DFT results

r²SCAN+rVV10//rev-vdW-DF2 run on reaction of Al(CH₃CH(CH₂)CH₃)3* with TiCl₄* to form Al(CH₃CH(CH₂)CH₃)3Cl* and TiCl₃* on Al-terminated Al₃Ti(110) (remark: this method puts whole depositions too far uphill; may include the slab's own magnetism) finished: reaction energy E_rxn, non-interacting separate adsorbates = 0.27 eV